Calculated properties

CoCsHoSe3 (Cmcm, no. 63) by r2SCAN+rVV10 → elastic constant (C44) 10.4 GPa, elastic constant (C55) 22.4 GPa, elastic constant (C66) 18.4 GPa